DFT results

| formula | system | method | result |
|---|---|---|---|
| [Ce(C₆H₅O₇)(H₂O)₆] in aqueous solution | capped square antiprismatic, doublet, ligand bound by 1 alcohol OH and 2 carboxyl O, protonated at coordinated alcohol O; ligand, in any protonation state: citrate | B3LYP-D4/C-PCM with 12 explicit outer waters | ⟨r(Ce–O_carboxyl)⟩ 2.486 Å; average cerium–alcohol OH bond length 2.560 Å; mean cerium–oxygen distance for inner-sphere water ligands 2.647 Å; nHB donated to outer-shell waters 9; number of HOH···solute hydrogen bonds from the outer waters 9 |
| [Ce(C₂H₃O₂)₂(H₂O)₆]²⁺ dissolved in water | bicapped square antiprismatic, singlet, ligand bound by 4 carboxyl O; ligand, in any protonation state: acetate | B3LYP-D4/C-PCM with 12 explicit outer waters | ⟨r(Ce–O_carboxyl)⟩ 2.484 Å; mean cerium–oxygen distance for inner-sphere water ligands 2.490 Å; nHB donated to outer-shell waters 11; number of HOH···solute hydrogen bonds from the outer waters 3 |